Within transition-state theory with Eckart tunneling on CCSD(T)//ωB97X-D3(BJ), the gas-phase conversion of SiH(CH3)(OH)2 to SiH(OH)3 via protonolysis by H2O with release of CH4 (remark: the same calculation in ωB97M-V missed its lab check on rates) is found to have a log10 k_HPL at 100 °C (k in cm³/molecule/s) of -37.2, a log10 k_HPL at 200 °C (k in cm³/molecule/s) of -32.5, a log10 k_HPL at 300 °C (k in cm³/molecule/s) of -29.4 and a log10 k_HPL at 400 °C (k in cm³/molecule/s) of -27.2.
the gas-phase conversion of Ta(CH3O)2(NH2)3 to Ta(CH3O)(NH2)4 via protonolysis by NH3 with release of CH3OH was studied in transition-state theory with Eckart tunneling on PW6B95-D3(BJ)//ωB97X-D3(BJ) (remark: the same calculation in ωB97M-V missed its lab check on rates), where its log10 k_HPL at 100 °C (k in cm³/molecule/s) equals -22.4, its log10 k_HPL at 200 °C (k in cm³/molecule/s) equals -20.7, its log10 k_HPL at 300 °C (k in cm³/molecule/s) equals -19.5 and its log10 k_HPL at 400 °C (k in cm³/molecule/s) equals -18.6.
Within transition-state theory with Eckart tunneling on ωB97M-V//ωB97X-D3(BJ), the gas-phase elimination of Hacac (enol acetylacetone) from Ir(acac)(CO)2 + PH3, forming Ir(PH2)(CO)2 (Hacac: acetylacetone (enol), acac: acetylacetonate) (remark: this method missed its lab check on rates; in ωB97M-V at 300 °C it's limited by the products' separation, so only an upper bound) is found to have a log10 k_HPL at 100 °C (k in cm³/molecule/s) of -27.7, a log10 k_HPL at 200 °C (k in cm³/molecule/s) of -23.2, a log10 k_HPL at 300 °C (k in cm³/molecule/s) of -20.4 and a log10 k_HPL at 400 °C (k in cm³/molecule/s) of -18.5.
the gas-phase oxidative addition Pt(CH3)2(cod) + Cl2 → Pt(CH3)2(cod)Cl2 (cod: 1,5-cyclooctadiene) was studied in transition-state theory with Eckart tunneling on ωB97M-V//ωB97X-D3(BJ) (remark: this method missed its lab check on rates; may be far slower at low pressure), where its log10 k_HPL at 100 °C (k in cm³/molecule/s) equals -28.8, its log10 k_HPL at 200 °C (k in cm³/molecule/s) equals -25.6, its log10 k_HPL at 300 °C (k in cm³/molecule/s) equals -23.5 and its log10 k_HPL at 400 °C (k in cm³/molecule/s) equals -22.0.
Within transition-state theory with Eckart tunneling on ωB97M-V//ωB97X-D3(BJ), the vapor-phase ligand metathesis of W(CH3)6 with Zn(C2H5)2 giving W(C2H5)(CH3)5 and Zn(C2H5)(CH3) (remark: not checked against measurements; overstated, as the saddle lies below the reactants) is found to have a log10 k_HPL at 100 °C (k in cm³/molecule/s) of -18.9, a log10 k_HPL at 200 °C (k in cm³/molecule/s) of -18.5, a log10 k_HPL at 300 °C (k in cm³/molecule/s) of -18.3 and a log10 k_HPL at 400 °C (k in cm³/molecule/s) of -18.1.
gas-phase protolytic ligand exchange between ZrF4 and CH3CH(CH3)OH forming Zr(CH3CH(CH3)O)F3 and HF was studied in transition-state theory with Eckart tunneling on PW6B95-D3(BJ)//ωB97X-D3(BJ) (remark: the same calculation in ωB97M-V missed its lab check on rates; overstated, as the saddle lies below the reactants), where its log10 k_HPL at 100 °C (k in cm³/molecule/s) equals -14.4, its log10 k_HPL at 200 °C (k in cm³/molecule/s) equals -14.6, its log10 k_HPL at 300 °C (k in cm³/molecule/s) equals -14.7 and its log10 k_HPL at 400 °C (k in cm³/molecule/s) equals -14.7.
the vapor-phase ligand metathesis of Mo(CH3)3Cl2 with Al(CH3)3 giving Mo(CH3)4Cl and Al(CH3)2Cl was studied in transition-state theory with Eckart tunneling on ωB97M-V//ωB97X-D3(BJ) (remark: not checked against measurements; a lower saddle may exist; overstated, as the saddle lies below the reactants), where its log10 k_HPL at 100 °C (k in cm³/molecule/s) equals -14.5, its log10 k_HPL at 200 °C (k in cm³/molecule/s) equals -14.6, its log10 k_HPL at 300 °C (k in cm³/molecule/s) equals -14.6 and its log10 k_HPL at 400 °C (k in cm³/molecule/s) equals -14.6.
the gas-phase abstraction Ir(acac)3 + CH3 → Ir(CH3C(O)CHC(CH2)O)(acac)2 + CH4 (acac: acetylacetonate) was studied in transition-state theory with Eckart tunneling on PBE0-D3(BJ)//ωB97X-D3(BJ) (remark: not checked against measurements), where its log10 k_HPL at 100 °C (k in cm³/molecule/s) equals -15.6, its log10 k_HPL at 200 °C (k in cm³/molecule/s) equals -15.2, its log10 k_HPL at 300 °C (k in cm³/molecule/s) equals -14.8 and its log10 k_HPL at 400 °C (k in cm³/molecule/s) equals -14.5.
the gas-phase conversion of RuCl4 to Ru(HCOO)Cl3 via protonolysis by HCOOH with release of HCl was studied in transition-state theory with Eckart tunneling on PW6B95-D3(BJ)//ωB97X-D3(BJ) (remark: the same calculation in ωB97M-V missed its lab check on rates; a ground state's spin is unsure; needs a change of spin, so may be far slower; another path, which needs no crossing of spins, may set the rate), where its log₁₀ k_∞ at 100 °C (triplet PES, k_∞ in cm³ molec⁻¹ s⁻¹) equals -18.0, its log₁₀ k_∞ at 200 °C (triplet PES, k_∞ in cm³ molec⁻¹ s⁻¹) equals -17.1, its log₁₀ k_∞ at 300 °C (triplet PES, k_∞ in cm³ molec⁻¹ s⁻¹) equals -16.4 and its log₁₀ k_∞ at 400 °C (triplet PES, k_∞ in cm³ molec⁻¹ s⁻¹) equals -15.9.
the gas-phase conversion of WOCl3I to WOCl2I2 via protonolysis by HI with release of HCl was studied in transition-state theory with Eckart tunneling on PW6B95-D3(BJ)//ωB97X-D3(BJ) (remark: the same calculation in ωB97M-V missed its lab check on rates), where its log10 k_HPL at 100 °C (k in cm³/molecule/s) equals -20.4, its log10 k_HPL at 200 °C (k in cm³/molecule/s) equals -19.0, its log10 k_HPL at 300 °C (k in cm³/molecule/s) equals -18.1 and its log10 k_HPL at 400 °C (k in cm³/molecule/s) equals -17.4.
Within transition-state theory with Eckart tunneling on PBE0-D3(BJ)//ωB97X-D3(BJ), the formation of SiHCl2 and HBr from SiH2Cl2 and a free Br atom via gas-phase abstraction is found to have a log10 k_HPL at 100 °C (k in cm³/molecule/s) of -10.5, a log10 k_HPL at 200 °C (k in cm³/molecule/s) of -10.4, a log10 k_HPL at 300 °C (k in cm³/molecule/s) of -10.4 and a log10 k_HPL at 400 °C (k in cm³/molecule/s) of -10.3.
Within transition-state theory with Eckart tunneling on CCSD(T)//ωB97X-D3(BJ), the gas-phase ligand exchange TiCpCl3 + AlH3 → TiHCl3 + AlH2Cp (remark: not checked against measurements; in ωB97M-V at 300 °C it's limited by the products' separation, so only an upper bound; one step's saddle wasn't found in DFT; its basis overbinds saddles with such heavy atoms, so the barrier is probably too low) is found to have a log10 k_HPL at 100 °C (k in cm³/molecule/s) of -26.3, a log10 k_HPL at 200 °C (k in cm³/molecule/s) of -22.4, a log10 k_HPL at 300 °C (k in cm³/molecule/s) of -19.8 and a log10 k_HPL at 400 °C (k in cm³/molecule/s) of -18.1.
the gas-phase reaction Mo((CH3)3CN)2(N(CH3)2)2 + SiH3OH → Mo((CH3)3CNH)((CH3)3CN)(N(CH3)2)2(OSiH3) (second reactant: a molecular model of a lone silanol, in its smallest model; surface modeled: silica) was studied in transition-state theory with Eckart tunneling on PW6B95-D3(BJ)//ωB97X-D3(BJ) (remark: not checked against measurements), where its log10 k_HPL at 100 °C (k in cm³/molecule/s) equals -18.2, its log10 k_HPL at 200 °C (k in cm³/molecule/s) equals -17.8, its log10 k_HPL at 300 °C (k in cm³/molecule/s) equals -17.4 and its log10 k_HPL at 400 °C (k in cm³/molecule/s) equals -17.2.
the vapor-phase ligand metathesis of NbBr5 with SiH(CH3)3 giving NbHBr4 and SiBr(CH3)3 was studied in transition-state theory with Eckart tunneling on ωB97M-V//ωB97X-D3(BJ) (remark: not checked against measurements), where its log10 k_HPL at 100 °C (k in cm³/molecule/s) equals -20.1, its log10 k_HPL at 200 °C (k in cm³/molecule/s) equals -19.1, its log10 k_HPL at 300 °C (k in cm³/molecule/s) equals -18.4 and its log10 k_HPL at 400 °C (k in cm³/molecule/s) equals -17.9.
the gas-phase ligand exchange (hfac)Rh(CO)2 + HCl → RhCl(CO)2 + hfacH (Hhfac: hexafluoroacetylacetone (enol), hfac: hexafluoroacetylacetonate) was studied in transition-state theory with Eckart tunneling on ωB97M-V//ωB97X-D3(BJ) (remark: this method missed its lab check on rates), where its log10 k_HPL at 100 °C (k in cm³/molecule/s) equals -20.8, its log10 k_HPL at 200 °C (k in cm³/molecule/s) equals -19.1, its log10 k_HPL at 300 °C (k in cm³/molecule/s) equals -18.0 and its log10 k_HPL at 400 °C (k in cm³/molecule/s) equals -17.1.
the gas-phase ligand exchange ZrF4 + BCl3 → ZrClF3 + BCl2F was studied in transition-state theory with Eckart tunneling on ωB97M-V//ωB97X-D3(BJ) (remark: not checked against measurements; overstated, as the saddle lies below the reactants), where its log10 k_HPL at 100 °C (k in cm³/molecule/s) equals -12.3, its log10 k_HPL at 200 °C (k in cm³/molecule/s) equals -12.6, its log10 k_HPL at 300 °C (k in cm³/molecule/s) equals -12.8 and its log10 k_HPL at 400 °C (k in cm³/molecule/s) equals -12.9.
Within transition-state theory with Eckart tunneling on ωB97M-V//ωB97X-D3(BJ), the gas-phase ligand exchange CuCl + GeH4 → CuH + GeH3Cl (remark: not checked against measurements) is found to have a log10 k_HPL at 100 °C (k in cm³/molecule/s) of -16.9, a log10 k_HPL at 200 °C (k in cm³/molecule/s) of -15.5, a log10 k_HPL at 300 °C (k in cm³/molecule/s) of -14.7 and a log10 k_HPL at 400 °C (k in cm³/molecule/s) of -14.3.
Within transition-state theory with Eckart tunneling on r2SCAN-D4//ωB97X-D3(BJ), the gas-phase protolysis ScCp2Cl + HCOOH → Sc(HCOO)CpCl + CpH (remark: the same calculation in ωB97M-V missed its lab check on rates; overstated, as the saddle lies below the reactants) is found to have a log10 k_HPL at 100 °C (k in cm³/molecule/s) of -10.9, a log10 k_HPL at 200 °C (k in cm³/molecule/s) of -11.8, a log10 k_HPL at 300 °C (k in cm³/molecule/s) of -12.4 and a log10 k_HPL at 400 °C (k in cm³/molecule/s) of -12.8.
the gas-phase reaction Ir(acac) + CH4 → IrH(acac)(CH3) (acac: acetylacetonate) was studied in transition-state theory with Eckart tunneling on PBE0-D3(BJ)//ωB97X-D3(BJ) (remark: the same calculation in ωB97M-V missed its lab check on rates; in ωB97M-V at 300 °C it's limited by collisions, so only an upper bound; overstated, as the saddle lies below the reactants; may be far slower at low pressure), where its log10 k_HPL at 100 °C (k in cm³/molecule/s) equals -9.2, its log10 k_HPL at 200 °C (k in cm³/molecule/s) equals -9.2, its log10 k_HPL at 300 °C (k in cm³/molecule/s) equals -9.2 and its log10 k_HPL at 400 °C (k in cm³/molecule/s) equals -9.1.
Within transition-state theory with Eckart tunneling on r2SCAN-D4//ωB97X-D3(BJ), the gas-phase protolysis Ru(MeCp)2 + N2H4 → Ru(NH2NH)(MeCp) + MeCpH (MeCpH: 1-methylcyclopentadiene) (remark: the same calculation in ωB97M-V missed its lab check on rates; part of the path wasn't followed, so the barrier may be higher) is found to have a log10 k_HPL at 100 °C (k in cm³/molecule/s) of -37.8, a log10 k_HPL at 200 °C (k in cm³/molecule/s) of -32.8, a log10 k_HPL at 300 °C (k in cm³/molecule/s) of -29.6 and a log10 k_HPL at 400 °C (k in cm³/molecule/s) of -27.3.
the gas-phase protolysis Hf(N(CH3)2)3Cp + CH3OH → Hf(N(CH3)2)2(CH3O)Cp + HN(CH3)2 was studied in transition-state theory with Eckart tunneling on PBE0-D3(BJ)//ωB97X-D3(BJ) (remark: the same calculation in ωB97M-V missed its lab check on rates; a lower saddle may exist; overstated, as the saddle lies below the reactants), where its log10 k_HPL at 100 °C (k in cm³/molecule/s) equals -13.6, its log10 k_HPL at 200 °C (k in cm³/molecule/s) equals -14.0, its log10 k_HPL at 300 °C (k in cm³/molecule/s) equals -14.2 and its log10 k_HPL at 400 °C (k in cm³/molecule/s) equals -14.4.
the gas-phase oxidative addition Mo(EtCp)2 + HCl → MoH(EtCp)2Cl was studied in transition-state theory with Eckart tunneling on r2SCAN-D4//ωB97X-D3(BJ) (remark: the same calculation in ωB97M-V missed its lab check on rates; needs a change of spin, so may be far slower; may be far slower at low pressure), where its log₁₀ k_∞ at 100 °C (triplet PES, k_∞ in cm³ molec⁻¹ s⁻¹) equals -10.7, its log₁₀ k_∞ at 200 °C (triplet PES, k_∞ in cm³ molec⁻¹ s⁻¹) equals -11.2, its log₁₀ k_∞ at 300 °C (triplet PES, k_∞ in cm³ molec⁻¹ s⁻¹) equals -11.6 and its log₁₀ k_∞ at 400 °C (triplet PES, k_∞ in cm³ molec⁻¹ s⁻¹) equals -11.8.
the gas-phase conversion of Si(CH3)(NH2)3 to Si(NH2)4 via protonolysis by NH3 with release of CH4 was studied in transition-state theory with Eckart tunneling on PW6B95-D3(BJ)//ωB97X-D3(BJ) (remark: the same calculation in ωB97M-V missed its lab check on rates), where its log10 k_HPL at 100 °C (k in cm³/molecule/s) equals -39.2, its log10 k_HPL at 200 °C (k in cm³/molecule/s) equals -34.0, its log10 k_HPL at 300 °C (k in cm³/molecule/s) equals -30.5 and its log10 k_HPL at 400 °C (k in cm³/molecule/s) equals -28.0.
the gas-phase protolysis Cu(hfac)(vtms) + HI → Cu(vtms)I + Hhfac (Hhfac: hexafluoroacetylacetone (enol), hfac: hexafluoroacetylacetonate, vtms: vinyltrimethylsilane, SiC5H12) was studied in transition-state theory with Eckart tunneling on ωB97M-V//ωB97X-D3(BJ) (remark: this method missed its lab check on rates), where its log10 k_HPL at 100 °C (k in cm³/molecule/s) equals -15.5, its log10 k_HPL at 200 °C (k in cm³/molecule/s) equals -15.2, its log10 k_HPL at 300 °C (k in cm³/molecule/s) equals -15.0 and its log10 k_HPL at 400 °C (k in cm³/molecule/s) equals -14.8.